Simulation summary

Compound & System & Theory & Remark & Result \\
\hline
electron ionization of gaseous Mo(CO)3(PH3) with neutral loss of Mo(CO)3 to leave PH3⁺ and 2 free electrons & - & ωB97M-V//ωB97X-D3(BJ) & not checked against measurements & minimum energy thermochemically required for the reaction at 0 K 11.06 eV \\
gas-phase dissociation SiMe2I2 → SiMeI2 + CH3 & - & r2SCAN-D4//ωB97X-D3(BJ) & not checked against measurements & ΔE$_{diss}$(0 K) 3.44 eV \\
amorphous TiO2 with 4.1 OH per nm² & reaction O-H* + Hf(MeCp)2Me2 → O-Hf(MeCp)Me2* + MeCpH (Hf(MeCp)2Me2 = dimethylbis(methylcyclopentadienyl)hafnium), 1.46 nm² cell & HSE06-D3(BJ)//r2SCAN+rVV10 & not checked against measurements; one patch of a glass that a learned potential made & reaction energy between isolated reactants and isolated products -0.73 eV \\
amorphous In-Ga-Zn oxide (In:Ga:Zn = 3:2:1) & In atom (with a share of the trapped electrons; neighbours O at 2.08, 2.20 and 2.32 Å; nearest metal In at 3.14 Å; 1.65 Å from the defect) at an O vacancy (charge 0; the missing O was bonded to 2 In and 1 Ga; nearest metals In at 1.7 Å, In at 1.8 Å, Ga at 2.4 Å, In at 3.0 Å and Ga at 3.4 Å) & HSE06 ΔSCF on r2SCAN geometries & not checked against measurements; a learned potential made the glass & ΔE$_B$(In 3d) with respect to the pristine-film In average -0.73 eV \\